Calculated properties

| compound | case | theory | remark | result |
|---|---|---|---|---|
| zinc-blende ZnS(110), with one H2S for each top Zn, a third of them split into SH and H | reaction S-H* + HfCl4 → S-HfCl3* + HCl (first ligand exchange), periodic surface cell, 1.22 nm² | r2SCAN+rVV10 | - | transition-state interatomic distance of the H–Cl bond made in the reaction 1.32 Å; transition-state interatomic distance of the Hf–S bond made in the reaction 2.66 Å; d(S–H) at the TS (bond cleaved) 2.22 Å; d(Hf–Cl) at the TS (bond cleaved) 2.90 Å; lower bound on the imaginary frequency of the transition state 44 cm^-1 |
| amorphous Al₂O₃ with 7.2 OH/nm² | reaction O-H* + SiMe2Cl2 → O-SiMe2Cl* + HCl (SiMe2Cl2 = dichlorodimethylsilane), simulation cell cross-section 1.11 nm² | r2SCAN+rVV10 | one patch of a glass that a learned potential made; the slab has a lower form | d_TS(H–Cl) of the bond formed in the reaction 3.69 Å; d_TS(Si–O) of the bond formed in the reaction 1.73 Å; d_TS(O–H) of the bond cleaved in the reaction 0.96 Å; d_TS(Si–Cl) of the bond cleaved in the reaction 2.69 Å; lower bound on the imaginary frequency of the transition state 82 cm^-1; ZPE contribution to the energy of the transition state measured from the separated reactants 0.03 eV |
| hydroxylated h-La₂O₃(0001) with 10.0 OH/nm² | reaction O-H* + MoO2Cl2 → O-MoO2Cl* + HCl (first ligand exchange), periodic surface cell, 1.20 nm² | r2SCAN+rVV10 | the saddle covers only a later part of the step; the saddle may be that of another motion | transition-state interatomic distance of the H–Cl bond made in the reaction 1.29 Å; transition-state interatomic distance of the Mo–O bond made in the reaction 1.76 Å; d(O–H) at the TS (bond cleaved) 3.07 Å; d(Mo–Cl) at the TS (bond cleaved) 4.92 Å; lower bound on the imaginary frequency of the transition state 144 cm^-1 |
| amorphous TiO₂ with 4.1 OH/nm² | reaction O-H* + MoOCl4 → O-MoOCl3* + HCl, simulation cell cross-section 1.46 nm² | r2SCAN+rVV10 | one patch of a glass that a learned potential made | d_TS(H–Cl) of the bond formed in the reaction 1.54 Å; d_TS(Mo–O) of the bond formed in the reaction 1.90 Å; d_TS(O–H) of the bond cleaved in the reaction 1.24 Å; d_TS(Mo–Cl) of the bond cleaved in the reaction 2.75 Å; lower bound on the imaginary frequency of the transition state 870 cm^-1; ZPE contribution to the energy of the transition state measured from the separated reactants -0.09 eV |
| OH- and NH-terminated β-Si₃N₄(0001) (6.0 OH/nm², 6.0 NH/nm²) | reaction O-H* + HfCpCl3 → O-Hf(C5H5)Cl2* + HCl (HfCpCl3 = trichloro(cyclopentadienyl)hafnium), simulation cell cross-section 1.50 nm² | r2SCAN+rVV10 | the slab has a lower form | d_TS(H–Cl) of the bond formed in the reaction 1.39 Å; d_TS(Hf–O) of the bond formed in the reaction 2.03 Å; d_TS(O–H) of the bond cleaved in the reaction 1.45 Å; d_TS(Hf–Cl) of the bond cleaved in the reaction 3.16 Å; lower bound on the imaginary frequency of the transition state 96 cm^-1; ZPE contribution to the energy of the transition state measured from the separated reactants -0.10 eV |
| 4H-SiC(0001), with one OH on each top Si atom | reaction O-H* + MoO2Cl2 → O-MoO2Cl* + HCl (first ligand exchange), periodic surface cell, 0.98 nm² | r2SCAN+rVV10 | on the hexagonally stacked one of this polytype's two terraces | transition-state interatomic distance of the H–Cl bond made in the reaction 1.65 Å; transition-state interatomic distance of the Mo–O bond made in the reaction 1.94 Å; d(O–H) at the TS (bond cleaved) 1.09 Å; d(Mo–Cl) at the TS (bond cleaved) 2.58 Å; lower bound on the imaginary frequency of the transition state 38 cm^-1 |
| β2(2×4) reconstruction of otherwise bare GaAs(001) | reaction H2(g) + Cl* → H* + HCl(g) (exchange with a surface group; the molecule's H atom bonds to the surface group's Cl atom, and the rest of the molecule stays on the surface) at a surface Ga atom at the trench's edge, adjacent As-H group, surface supercell of 2.55 nm² | r2SCAN+rVV10 | - | transition-state interatomic distance of the H–Cl bond made in the reaction 1.95 Å; transition-state interatomic distance of the H–H bond broken in the reaction 0.82 Å; d(Ga–Cl) at the TS (bond cleaved) 3.35 Å; lower bound on the imaginary frequency of the transition state 149 cm^-1 |
| amorphous SiO₂ with 4.1 OH/nm² | reaction O-H* + O-MoOCl3* → (O)2MoOCl2* + HCl (later ligand exchange; following O-H* + MoOCl4 → O-MoOCl3* + HCl; the grafted Mo is bonded to one O and one OH of the surface), periodic surface cell, 1.45 nm² | r2SCAN+rVV10 | one patch of a glass that a learned potential made | transition-state interatomic distance of the H–Cl bond made in the reaction 1.68 Å; d(O–H) at the TS (bond cleaved) 1.11 Å; d(Mo–Cl) at the TS (bond cleaved) 3.35 Å; lower bound on the imaginary frequency of the transition state 53 cm^-1 |
| Ge(100)-(2×1), with one OH and one H on each dimer, and every OH on the same side of the row | reaction O-H* + BCl3 → O-BCl2* + HCl (first ligand exchange), 1.28 nm² cell | r2SCAN+rVV10 | - | transition-state interatomic distance of the H–Cl bond made in the reaction 2.28 Å; transition-state interatomic distance of the B–O bond made in the reaction 1.41 Å; d(O–H) at the TS (bond cleaved) 0.99 Å; d(B–Cl) at the TS (bond cleaved) 2.96 Å; lower bound on the imaginary frequency of the transition state 214 cm^-1 |
| amorphous InGaZnO4 with 6.9 OH per nm² | reaction O-H* + HfCl4 → O-HfCl3* + HCl, 1.16 nm² cell | r2SCAN+rVV10 | one patch of a glass that a learned potential made; the slab has a lower form | d_TS(H–Cl) of the bond formed in the reaction 1.61 Å; d_TS(Hf–O) of the bond formed in the reaction 1.96 Å; d_TS(O–H) of the bond cleaved in the reaction 1.14 Å; d_TS(Hf–Cl) of the bond cleaved in the reaction 3.69 Å; lower bound on the imaginary frequency of the transition state 49 cm^-1; ZPE contribution to the energy of the transition state measured from the separated reactants -0.05 eV |
| TiN(111), with a full layer of NH in the places of the next N | reaction N-H* + MoCl5 → N-MoCl4* + HCl, 0.93 nm² cell | r2SCAN+rVV10 | - | d_TS(H–Cl) of the bond formed in the reaction 1.31 Å; d_TS(Mo–N) of the bond formed in the reaction 2.98 Å; d_TS(N–H) of the bond cleaved in the reaction 2.76 Å; d_TS(Mo–Cl) of the bond cleaved in the reaction 2.63 Å; lower bound on the imaginary frequency of the transition state 18 cm^-1; ZPE contribution to the energy of the transition state measured from the separated reactants -0.09 eV |
| a-MoO₃ surface (4.1 OH nm⁻²) representing the native oxide of molybdenum | reaction O-H* + HfCl4 → O-HfCl3* + HCl, simulation cell cross-section 1.46 nm² | r2SCAN+rVV10 | one patch of a glass that a learned potential made | d_TS(H–Cl) of the bond formed in the reaction 1.42 Å; d_TS(Hf–O) of the bond formed in the reaction 2.15 Å; d_TS(O–H) of the bond cleaved in the reaction 1.40 Å; d_TS(Hf–Cl) of the bond cleaved in the reaction 2.66 Å; lower bound on the imaginary frequency of the transition state 205 cm^-1; ZPE contribution to the energy of the transition state measured from the separated reactants -0.10 eV |